DFT results

r²SCAN, for the best-conducting or the mean polarisation predicts that Mn2Ni5Ge (manganese nickel germanide) (space group Pbam) (remark: above a zero of ε1 at 1.34 eV that is too damped to count) has an energy of the lowest plasmon for the best-conducting or the mean polarisation of 15.96 eV.
r²SCAN, for the best-conducting or the mean polarisation predicts that inverse perovskite Ti3InN (remark: above a zero of ε1 at 3.58 eV that is too damped to count) has an energy of the lowest plasmon for the best-conducting or the mean polarisation of 15.56 eV.
r²SCAN, for the best-conducting or the mean polarisation predicts that CrB-type ScGa (remark: above a zero of ε1 at 1.08 eV that is too damped to count) has an energy of the lowest plasmon for the best-conducting or the mean polarisation of 14.09 eV.
r²SCAN, for the best-conducting or the mean polarisation gives the Nb-Zn compound Nb6Zn7 (space group R-3m) (remark: above a zero of ε1 at 0.17 eV that is too damped to count) an energy of the lowest plasmon for the best-conducting or the mean polarisation of 17.60 eV.
r²SCAN+D4, for the best-conducting or the mean polarisation predicts that TiOF (space group P4/mmm) has an energy of the lowest plasmon for the best-conducting or the mean polarisation of 3.00 eV.
r²SCAN, for the best-conducting or the mean polarisation gives Hf3GaN (space group Cmcm) (remark: above a zero of ε1 at 1.60 eV that is too damped to count) an energy of the lowest plasmon for the best-conducting or the mean polarisation of 16.81 eV.
PBEsol, for the best-conducting or the mean polarisation gives the Tc-Al compound Tc2Al (space group I4/mmm) (wavelength: 350, thickness: 10) (remark: above a zero of ε1 at 0.77 eV that is too damped to count) an energy of the lowest plasmon for the best-conducting or the mean polarisation of 18.08 eV.
r²SCAN, for the best-conducting or the mean polarisation predicts that Zr4AlC3 (space group P63/mmc) (remark: above a zero of ε1 at 0.96 eV that is too damped to count) has an energy of the lowest plasmon for the best-conducting or the mean polarisation of 16.71 eV.
r²SCAN, for the best-conducting or the mean polarisation gives HoMn2PN (space group Cmcm) (remark: above a zero of ε1 at 0.86 eV that is too damped to count) an energy of the lowest plasmon for the best-conducting or the mean polarisation of 18.11 eV.
r²SCAN, for the best-conducting or the mean polarisation gives the Ta-Ga compound TaGa3 (space group I4/mmm) (remark: above a zero of ε1 at 0.43 eV that is too damped to count) an energy of the lowest plasmon for the best-conducting or the mean polarisation of 16.04 eV.
r²SCAN, for the best-conducting or the mean polarisation gives LiNd2S3 (lithium neodymium sulfide) (space group Immm) an energy of the lowest plasmon for the best-conducting or the mean polarisation of 1.83 eV.
r²SCAN, for the best-conducting or the mean polarisation gives Hf5NbN6 (space group C2/m) (remark: above a zero of ε1 at 0.61 eV that is too damped to count) an energy of the lowest plasmon for the best-conducting or the mean polarisation of 3.69 eV.
r²SCAN, for the best-conducting or the mean polarisation predicts that the V-Mn-Ga compound V2Mn3Ga (space group Cmmm) (remark: above a zero of ε1 at 0.87 eV that is too damped to count) has an energy of the lowest plasmon for the best-conducting or the mean polarisation of 15.82 eV.
r²SCAN, for the best-conducting or the mean polarisation predicts that the Y-Co-Al compound YCoAl2 (space group Cmcm) (remark: above a zero of ε1 at 3.84 eV that is too damped to count) has an energy of the lowest plasmon for the best-conducting or the mean polarisation of 15.17 eV.
r²SCAN, for the best-conducting or the mean polarisation gives L21 Cu2ZrAl (remark: above a zero of ε1 at 1.06 eV that is too damped to count) an energy of the lowest plasmon for the best-conducting or the mean polarisation of 14.85 eV.
r²SCAN, for the best-conducting or the mean polarisation gives La4ON2 (space group R-3m) (remark: above a zero of ε1 at 2.30 eV that is too damped to count) an energy of the lowest plasmon for the best-conducting or the mean polarisation of 12.28 eV.